crystal & case & theory & remark & chemisorption or physisorption energy (negative if bound) [eV] \\
\hline
Si$_{3}$H$_{8}$ adsorbed on Si-terminated CoSi$_{2}$(111) carrying 4.0 preadsorbed C5H5 per nm² & 1.49 nm² cell & optB88-vdW//rev-vdW-DF2 & the same calculation in rev-vdW-DF2 missed its lab check on clean surfaces; the layer has a lower arrangement that the search missed & -0.74 \\